Calculated properties

Ir deposited on Ir(111) by thermal ALD with alternating Ir(MeCp)(CHD) and H2O pulses, doses: 10 Pa for 2 s then 100 Pa for 10 s, with 5 s purges, chd: 1,3-cyclohexadiene by a mean-field microkinetic model on r²SCAN+rVV10//rev-vdW-DF2 (worse than guessing on published processes) (remark: this model missed its lab check; the model has no sink for the precursor's carbon, so any that stays limits growth; no growth of Ir; that may be false, as this functional puts deposition too far uphill) => net Ir growth per cycle (300 °C) 0.046 atoms/nm²